Computed values

With r²SCAN+rVV10, we obtain for the band of the bend of SiH bonded to two Cl and Ge (the lower in wavenumber of 2 such; one mode per cell) at the reacting site after the step SiH2Cl2(g) → SiHCl2* + H* (at two bonded surface atoms (bare Ge and bare Ge)) on otherwise H-covered Ge(110) (1.4 nm² cell) (remark: not checked against measurements; this method's intensities are noisy on Si and Ge, and weak ones by twofold or more; the product may have lower forms) a surface-normal component of the infrared intensity per cell of 63 km/mol. With DFT-PBEsol, we obtain for the band of the Si-O stretch of O bonded to Hf and Si (mixed with the bend of OH bonded to Hf and Si; one mode per cell) at the reacting site after the step O-HfCl3* + N2H4 → O-HfCl2(NHNH2)* + HCl (earlier: HfCl4 binds at O-H and loses Cl as HCl) on hydroxylated (101) face of α-cristobalite SiO<sub>2</sub> with 4.9 OH nm⁻² present as single silanols (slab model with a cell area of 1.6 nm²) (remark: not checked against measurements; the product may have lower forms) a surface-normal component of the infrared intensity per cell of 120 km/mol. With r²SCAN+rVV10, we obtain for the band of the symmetric C-H stretch of CH3 bonded to C (one mode per cell) at the reacting site after the step EtSH → SEt* + H* (EtSH dissociates at a bond to H) on clean (110) surface of molybdenum (slab model with a cell area of 1.1 nm²) (remark: not checked against measurements; the product may have lower forms) a surface-normal component of the infrared intensity per cell of 0.2 km/mol. Calculations on the band of the bend of OH bonded to two Al and Hf (the lower in wavenumber of 2 such; 2 modes per cell) at the reacting site before the step O-H* + O-HfCl3* → (O)2HfCl2* + HCl (earlier: HfCl4 binds at O-H and loses Cl as HCl) on hydroxylated α-Al<sub>2</sub>O<sub>3</sub>(0001) (15.3 bridging OH/nm²) (slab model with a cell area of 1.4 nm²) with rev-vdW-DF2 (remark: not checked against measurements) yield a surface-normal component of the infrared intensity per cell of 5.5 km/mol. Calculations on the band of the antisymmetric N-H stretch of weakly hydrogen-bonded NH2 bonded to Si (one mode per cell) at the reacting site after the step N-H* + SiH3(NiPr2) → N-SiH3* + HNiPr2 on β-phase Si<sub>3</sub>N<sub>4</sub> (0001) surface with areal densities of 6.0 NH<sub>2</sub>/nm² and 6.0 NH/nm² (slab model with a cell area of 1.5 nm²) with rev-vdW-DF2 (remark: not checked against measurements; the product may have lower forms) yield a surface-normal component of the infrared intensity per cell of 2.8 km/mol. With DFT-PBEsol, we obtain for the band of the antisymmetric P-H stretch of PH2 bonded to Si (one mode per cell) at the reacting site after the step PH3(g) → PH2* + H* (at two neighbouring top atoms (bare Si and bare Si)) on otherwise H-terminated Si(111) (slab model with a cell area of 1.2 nm²) (remark: not checked against measurements; the product may have lower forms; rough, from few k-points) an IR band intensity per simulation cell (sum over both field directions parallel to the surface) of 29 km/mol. Calculations on the band of the rock of CH3 bonded to Si (the highest in wavenumber of 3 such; one mode per cell) at the reacting site after the step SiMe3(NMe2) → SiMe3* + NMe2* on bare AlN(10-10) (slab model with a cell area of 0.9 nm²) with DFT-PBEsol (remark: not checked against measurements; the product may have lower forms; rough, from few k-points) yield an IR band intensity per simulation cell (sum over both field directions parallel to the surface) of 26 km/mol. With rev-vdW-DF2, we obtain for the band of the bend of OH bonded to Hf (3 modes per cell) at the reacting site before the step O-H* + HfI4 → O-HfI3* + HI on (-111) facet of monoclinic HfO<sub>2</sub> hydroxylated to 2.3 terminal and 2.3 bridging OH sites per nm² (slab model with a cell area of 1.3 nm²) (remark: not checked against measurements) a surface-normal component of the infrared intensity per cell of 75 km/mol. Calculations on the band of the C-C stretch of CH bonded to two C and Ru (mixed with the bend of CH bonded to two C and Ru; the highest in wavenumber of 4 such; 2 modes per cell) at the reacting site after the step aniline → NHPh* + H* (aniline dissociates at a bond to H) on clean (0001) surface of ruthenium (slab model with a cell area of 1.0 nm²) with DFT-PBEsol (remark: not checked against measurements; the product may have lower forms) yield a surface-normal component of the infrared intensity per cell of 1.4 km/mol. With DFT-PBEsol, we obtain for the band of the bend of OH bonded to two Zr (the higher in wavenumber of 2 such; 5 modes per cell) at the reacting site before the step O-H* + HfCl4 → O-HfCl3* + HCl on hydroxylated m-ZrO<sub>2</sub>(-111) with 4.5 bridging OH/nm² (slab model with a cell area of 1.3 nm²) (remark: not checked against measurements; rough, from few k-points) an IR band intensity per simulation cell (sum over both field directions parallel to the surface) of 680 km/mol. With DFT-PBEsol, we obtain for the band of the rock of OH2 bonded to Zn (mixed with the wag of OH2 bonded to Zn; bend of OH bonded to three Zn; 4 modes per cell) on hydroxylated wurtzite ZnO(10-10) slab bearing 3.0 terminal OH groups, 3.0 bridging OH groups and 3.0 H<sub>2</sub>O molecules per square nanometer (slab model with a cell area of 1.3 nm²) (remark: not checked against measurements; rough, from few k-points) an IR band intensity per simulation cell (sum over both field directions parallel to the surface) of 610 km/mol.